r2SCAN+rVV10 run on Cs₂PuO₂Cl₄ [C2/m] finished: effective density of states in the valence band at 300 K = 8.7e+19 cm⁻³, energy offset ΔE to the next same-spin valence band = 0.38 eV, splitting between the highest spin-up and highest spin-down valence states = 0.45 eV
r2SCAN+rVV10 run on C₃H₁₆Cd₂N₂O₁₄S₃ [P-1] finished: Bader partial charge averaged over N sites = -1.13 e, Bader partial charge averaged over H sites = 0.37 e, Bader partial charge averaged over Cd sites = 1.47 e, Bader partial charge averaged over C sites = 0.20 e, Bader partial charge averaged over S sites = 4.06 e, Bader partial charge averaged over O sites = -1.39 e
HSE06 hybrid DFT run on pyrochlore Dy₂Ti₂O₇ (remark: 4f levels left out) finished: computed energy band gap = 4.49 eV
r2SCAN meta-GGA run on Ca₂SmTaO₆ [Pc] finished: volume per atom = 13.2 Å^3/atom
r2SCAN+U run on MgMn₄O₈ [R-3m] finished: in-plane (ab) hole effective mass = 4.5 m_e, hole mass parallel to the c-axis = 1.5 m_e
r2SCAN+rVV10 run on Sr₂PdBr [P2₁/m] finished: wavelength of the reflectance dip = 400 nm, reflectivity at the dip = 23 %
r2SCAN+U run on Rb₆NiSi₂O₈ [P-1] finished: Ni-site Vzz = -22.9 ×10²¹ V/m², (Vxx − Vyy)/Vzz at the Ni site = 0.05, absolute value of the nuclear quadrupole coupling constant of nickel = 89.7 MHz, highest nuclear quadrupole resonance frequency of nickel = 44.9 MHz, Si-site Vzz = 2.99 ×10²¹ V/m², (Vxx − Vyy)/Vzz at the Si site = 0.27
r2SCAN meta-GGA run on Nd₂O₂(O₂) [C2/m] (remark: 4f levels left out) finished: ∂Eg/∂p = 23.1 meV/GPa, computed derivative of the band gap with respect to ln V = -3.25 eV, computed aV (lowest direct gap) = -2.83 eV, bulk modulus −V(∂P/∂V) = 141 GPa
r2SCAN meta-GGA run on NiRhIr₄ [P4/mmm] finished: Re(ε) at 633 nm = -27, Im(ε) at 633 nm = 36
r2SCAN meta-GGA run on Y₃HfGa₁₂ [P4/mmm] finished: intensity reflection coefficient at 450 nm = 69 %, intensity reflection coefficient at 550 nm = 67 %, intensity reflection coefficient at 633 nm = 68 %, intensity reflection coefficient at 650 nm = 68 %
r2SCAN+rVV10 run on C13H13BrO3 [Cc] finished: Bader volume averaged over C sites = 8.9 Å^3, Bader volume averaged over H sites = 6.3 Å^3, Bader volume averaged over O sites = 15.3 Å^3, Bader volume averaged over Br sites = 34.7 Å^3
r2SCAN meta-GGA run on FeNi₁₂In₃ [P4/mmm] finished: Bader volume averaged over Ni sites = 11.9 Å^3, Bader volume averaged over Fe sites = 10.2 Å^3, Bader volume averaged over In sites = 14.0 Å^3